First-principles data

ωB97M-V//ωB97X-D3(BJ) run on WOCl2 + O⁺ + 2e⁻ channel in the electron ionization of gas-phase WO2Cl2 (remark: not checked against measurements; a ground state's spin is unsure) finished: thermochemical onset at 0 K = 20.64 eV
rev-vdW-DF2//r2SCAN+rVV10 run on H2/Ge(100)-p(2×2), clean surface with buckled dimers, intact molecule, surface coverage 0.78 nm^-2 (remark: the same calculation in r2SCAN+rVV10 missed its lab check) finished: adsorption energy E_ads (negative = exothermic) = -0.06 eV
r2SCAN+rVV10//rev-vdW-DF2 run on Mo(CO)6(ads) → Mo(CO)5(ads) + CO(ads) on Mo(111) (remark: this method puts whole depositions too far uphill) finished: reaction energy with each species adsorbed separately = -1.22 eV
HSE06 at r2SCAN's lattice run on 4H-carborundum (P63mc), (Mg_{Si}–O_{i}) defect complex, 4H structure, charge state -2, defect point group C1 finished: O-C bond distance at the defect site = 1.404 Å
r2SCAN+rVV10 + harmonic transition-state theory on rescaled r2SCAN geometries and vibrations run on RuSi (ruthenium monosilicide) (Pm-3m), O_{i} migration, O2 atmosphere at 1 bar, treated as a dilute solid solution with no compound precipitation (remark: not checked against measurements; reaching this path from the most stable site may cost more) finished: log₁₀ of the permeability Φ (atoms m⁻¹ s⁻¹) at 100 °C = -12.0, log₁₀ of the permeability Φ (atoms m⁻¹ s⁻¹) at 400 °C = 1.4, log₁₀ of the permeability Φ (atoms m⁻¹ s⁻¹) at 800 °C = 7.6
hybrid DFT (HSE06) run on zinc-blende InAs (F-43m), H on As's site, charge +2, H relaxed off the site, like an interstitial beside a vacancy finished: on-site force constant of H along the softest direction = 1.3 eV/Å², intermediate principal value of the onsite force-constant tensor Φii of the hydrogen atom = 1.6 eV/Å², on-site spring constant k_max of hydrogen in the direction of greatest stiffness = 2.0 eV/Å²
RPBE//rev-vdW-DF2 run on TiBr* → Ti* + Br* on the Si-terminated C49-TiSi2(021) surface (a < c < b) (remark: the surface itself rearranges) finished: activation energy from the adsorbed reactant = 1.34 eV
DFT (r2SCAN) run on amorphous In-Ga-Zn oxide (In:Ga:Zn = 1:1:4), Zn atom (bonded to 4 O and 1 H; to 4 O without the defect; 1.74 Å from the defect) at interstitial H (charge -1; as H on metal; nearest metals Zn at 1.7 Å, Zn at 1.7 Å, In at 2.8 Å, Ga at 3.0 Å and Zn at 3.4 Å) (remark: such values missed their lab check; a learned potential made the glass; usually not the lowest form at this charge; the sign means little, as η is near 1) finished: ⁶⁷Zn NMR quadrupolar coupling parameter C_Q = 22.9 MHz, electric field gradient asymmetry parameter = 0.93
HSE06-D3(BJ)//r2SCAN+rVV10 run on amorphous Al2O3 with 7.2×10¹⁴ OH/cm², tetrakis(dimethylamido)molybdenum adsorbed on a full inhibitor layer of (dimethylamino)trimethylsilane (bound by SiMe3(NMe2) + H* → SiC3H9* + C2H7N; 2.7 per nm²), less one molecule per cell,, 1.11 nm² of surface per supercell (remark: not checked against measurements; one patch of a glass that a learned potential made; the slab has a lower form) finished: molecular adsorption energy (negative if bound) = -1.01 eV
LDA on r2SCAN+rVV10 geometries run on shorted MIM capacitor with a wurtzite Al0.67Sc0.33N(0001) dielectric and Pt(111) electrodes, 16 cation layers thick, ordered alloy with minority cations in zigzag chains, fcc Pt strained to match the film, abrupt interfaces, single domain (remark: the same calculation in HSE06 missed its lab check) finished: φBn at the interface where P points from the electrode into the film = 1.51 eV, EC − EF at the interface that the polarisation points towards = 1.80 eV, φBp at the interface where P points from the electrode into the film = 1.26 eV, φBp at the interface where P points from the film into the electrode = 0.98 eV
ωB97M(2)//PBE0-D3(BJ) run on gas-phase reaction La(OEt)3 → La(OH)(OEt)2 + C2H4 (remark: not checked against measurements) finished: 298 K reaction enthalpy = 59.5 kJ/mol
ωB97M-V/C-PCM//B3LYP-D4 run on aqueous Si–O scission in a SiF3-OSiH3 cluster used to model SiO2 (H2O as the attacking species, F⁻ as the assisting anion), with 3 extra explicit water molecules and 1 M etchant, via an associative route (remark: this method missed its lab check; no saddle was found, so a constrained structure stands in for it; in ωB97M-V/SMD it lies below a neighboring minimum, so is no barrier from that side) finished: ΔG‡(TS1) vs. separated reactants (Si–F formation, 25 °C) = 27.6 kJ/mol
HSE06 on r2SCAN geometries run on non-crystalline In–Ga–Zn oxide with [In]:[Ga]:[Zn] = 2:2:1, O atom (bonded to 2 In and 1 Ga; to 3 In and 1 Ga without the defect; 2.28 Å from the defect) at interstitial H (charge -1; as a hydroxyl; nearest metals Ga at 2.4 Å, In at 2.4 Å, Zn at 2.5 Å, Zn at 2.7 Å and In at 3.1 Å) (remark: such values missed their lab check; a learned potential made the glass; metals trap two of the electrons, and in HSE06 such forms are almost never as stable as charge +1; includes a lasting rearrangement of the glass) finished: oxygen-17 quadrupolar coupling C_Q = 3.97 MHz
DFT (PBEsol) run on a 4-atom Fe cluster on bare TiN(111), ending in Ti, unreacted with the surface (remark: the same calculation in r2SCAN+rVV10 missed its lab check; the slab's magnetism may be an artefact; its magnetic state differs between methods) finished: energy of the heaped or upright form less the flat-lying form = 1.47 eV
r2SCAN+rVV10 run on wurtzite Al0.75Sc0.25N alloyed with Lu at 4.17% of the cation sites, zero stress, single Al34Sc12Lu2N48 SQS, monodomain state (remark: not checked against measurements) finished: piezoelectric tensor element e33 = 2.26 C/m², piezoelectric tensor element e31 = -0.72 C/m², piezoelectric tensor element e15 = -0.28 C/m², e31,f = -1.95 C/m²
DFT (r2SCAN) run on ZnTe (zinc telluride) (F-43m), shear displacement of 1/2[1-10] across the (111) slip plane, slip between the closely spaced atomic planes (glide set) finished: Burgers vector magnitude of the slip = 4.324 Å
r2SCAN-D4//PBE0-D3(BJ) run on the gas-phase reaction SnH3(OiPr) → SnH2 + iPrOH (remark: not checked against measurements) finished: 298 K reaction enthalpy = 104.0 kJ/mol
RPBE//r2SCAN+rVV10 run on clean GaN(10-10), etch step SF4(g) → F (on 1 Ga) + SF3 (on 1 Ga and 1 N) (SF4 breaking its S-F bond), simulation box with 0.99 nm² in-plane area (remark: not checked against measurements) finished: energy of the product state with respect to the non-interacting reactants = -1.18 eV
PBEsol ΔSCF on r2SCAN+rVV10 geometries run on hydroxylated (-111) face of monoclinic-phase HfO2 bearing 2.3 terminal and 2.3 bridging OH groups per square nanometer, surface O atom (bonded to 2 Hf, and to Hf of the adsorbate; 0.7 Å below the adsorbate-free surface's top heavy atom) beside the adsorbed product of the step (O)2Hf(NEtMe)2* + H2O → (O)2Hf(NEtMe)(OH)* + HNEtMe (earlier: Hf(NEtMe)4 binds at O-H and loses NEtMe as HNEtMe, then the grafted group loses NEtMe as HNEtMe to another O-H), adsorbate coverage of 0.76 per nm² (remark: its lab check passed, but had no case like this; the product may have lower forms) finished: O 1s XPS binding energy referred to the vacuum level of the surface before adsorption and calibrated to a single measured peak = 535.26 eV, O 1s chemical shift referenced to the substrate's own O 1s line = -0.08 eV
r2SCAN+rVV10 run on a-HfSiO4, reaction Si-O + H2O → Si-OH + H-O of one molecule with one Si-O bond, single typical site: bond length 1.62 Å, Si under attack with 4 O neighbors, departing O with 2 Si neighbors and a bond angle of 140° (remark: barely checked against measurements; a learned potential made the glass; probably about 0.2 eV too low, to judge by coupled cluster on molecules; the search is unsure in glasses with a metal; the highest of 2 saddles) finished: barrier height ΔE‡ relative to the infinitely separated molecule and glass = 1.46 eV
DFT (r2SCAN) run on periclase (magnesium monoxide), point defect B_{i}, in the lowest-lying minimum on its diffusion path (remark: the supercell may bias an open shell's anisotropy; not checked against measurements) finished: lowest principal value of the force dipole tensor at defect charge q = -1, Fermi level at the top of the valence band (positive when it dilates the crystal) = 25.5 eV, middle of the three eigenvalues of the elastic dipole P, charge state q = -1, Fermi level pinned at the VBM, P > 0 for expansion = 25.5 eV, P_max(q = -1, EF = E_VBM), largest eigenvalue of the elastic dipole tensor (positive = expansion) = 26.4 eV
ωB97M-V/SMD//B3LYP-D4 run on the aqueous cleavage of the Si-N bond of Si(NH2)2F-NHSiH3 (a cluster model of silicon nitride) by HF with H3PO4, 3 further explicit waters, etchant at 1 mol/L, its parts already together, associative path (remark: this method missed its lab check) finished: ΔEel(separated reactants → reactant complex) = -67.2 kJ/mol, electronic energy change from the separated reactants to the first transition state (forming the Si-F bond) = -54.7 kJ/mol, electronic energy change from the separated reactants to the first intermediate (adduct) = -129.5 kJ/mol, Eel(TS2, H transfer) − Eel(separated reactants) = -126.8 kJ/mol, electronic energy of the adduct intermediate IM2 with respect to the separated reactants = -149.6 kJ/mol, Eel(TS3, Si–O forming) − Eel(separated reactants) = -133.5 kJ/mol
CCSD(T)//ωB97X-D3(BJ) run on gas-phase dissociative electron attachment e⁻ + SnMeI2 → SnMeI⁻ + I (remark: not checked against measurements) finished: thermochemical onset at 0 K = -0.05 eV
ωB97X-D3(BJ) run on SiCl4···N2H4 precursor complex on the gas-phase protolysis pathway to SiCl3NHNH2 + HCl, spin singlet finished: H–Cl distance (bond formed in the reaction) = 2.57 Å, H-Cl Mayer bond order (bond formed by the reaction) = 0.04
LC-ωPBE-D3(BJ)/SMD//B3LYP-D4 run on Br2-induced oxidation in water of the In–As linkage in an In(OH)2(H2O)–AsH2 cluster representing InAs, with 3 extra water molecules treated explicitly, 1 mol L⁻¹ etchant, oxidation via a multistep mechanism (remark: this method missed its lab check; the change with temperature is unreliable; another path, with a much lower barrier, may be taken instead; rough, as its top isn't a saddle; the metal has fewer neighbors than in many solids, so may react far more easily than its film; the metal may hold too few waters; ωB97M-V's barriers on metals are below measured ones) finished: per-bond log10 TST rate (rate in s⁻¹) for 1 M etchant at T = 80 °C = 9.0
optB86b-vdW run on 3L-MoS2 with AbA/BaB/AbA stacking order, site order: bottom to top, uppercase = anion (remark: not checked against measurements) finished: computed VBM–CBM gap = 1.09 eV
hybrid DFT (HSE06) run on interstitial O near the a-Al2O3/a-InGaZnO4 interface, z = 2.3 Å into a-InGaZnO4 (z = 0 at interface 1), nearest bonded atoms 2 O at q = +2, 2 Ga and 1 Zn at q = -2 (remark: one site in one model; the defect moves or rebonds away from this site; not converged with the cell's size; this method missed its lab check) finished: effective Hubbard correlation energy U of the defect at charge 0 = 1.16 eV
PBE0-D3(BJ)/SMD//B3LYP-D4 run on the aqueous cleavage of the Si-O bond of Si(OSiH3)2(SiH3)-OSiH3 (a cluster model of silicon's native oxide) by F⁻, 3 further explicit waters, etchant at 1 mol/L, associative path (remark: this method missed its lab check) finished: reactant-complex free energy at 25 °C, referenced to the free reactants = 43.4 kJ/mol, Gibbs free energy of the intermediate (adduct) relative to the separated reactants at 25 °C = 38.0 kJ/mol, ΔG_TS2 relative to the free reactants (Si-O breaking, T = 25 °C) = 74.8 kJ/mol, product-complex free energy at 25 °C, referenced to the free reactants = 45.8 kJ/mol
DFT (PBEsol) run on anatase TiO2 with 2 Sc for Ti and 2 interstitial Li in 8 formula units, lowest arrangement found, stress-free, space group P-1, the ideal anatase cell's axes a ≤ b (remark: the same calculation in r2SCAN+rVV10 missed its lab check; functionals give different space groups) finished: soft-mode wavenumber along a = 80 1/cm, soft-mode frequency along the b axis = 116 1/cm, polar soft-mode frequency ωSM along c = 148 1/cm, soft-mode fraction of the ionic dielectric constant along a = 0.14, Δε_soft/ε_ion along b = 0.61, soft-mode fraction of the ionic dielectric tensor component ε_ion,cc = 0.13
DFT (PBEsol) run on amorphous Ti3Al, melt-quenched (remark: a learned potential made the glass) finished: typical distance from each Al atom to its closest Al neighbor = 2.66 Å, typical Al–Ti distance (closest Ti to each Al) = 2.66 Å, typical distance from each Ti atom to its closest Ti neighbor = 2.65 Å
LAK on r2SCAN geometries run on reduced-density amorphous InGaZnO4 (ρ = 5.24 g cm⁻³), Ga atom (neighbours O at 1.82, 1.83, 1.88 and 1.89 Å; nearest metal Zn at 3.16 Å; 4.67 Å from the defect) at an O vacancy (charge +1; the missing O was bonded to 1 Ga and 2 Zn; nearest metals Ga at 1.8 Å, Zn at 2.0 Å, Zn at 2.2 Å, Zn at 3.0 Å and Ga at 3.6 Å) (remark: not checked against measurements; a learned potential made the glass; the isotropic part lacks core polarization; this form is never the stable one in HSE06) finished: A_iso(⁶⁹Ga) = 76.7 MHz, principal ⁶⁹Ga hyperfine coupling constant of smallest magnitude = 73.1 MHz, intermediate-magnitude principal value of the ⁶⁹Ga hyperfine tensor = 73.1 MHz, largest-magnitude principal value of the ⁶⁹Ga hyperfine tensor = 83.8 MHz
PBE0-D3(BJ) run on gas-phase reaction BCl2(O2CH) → BCl2 + O2CH (remark: not checked against measurements) finished: bond strength as the dissociation enthalpy at T = 298 K = 513.8 kJ/mol, reaction entropy at 298 K and 1 bar = 168 J/(mol K)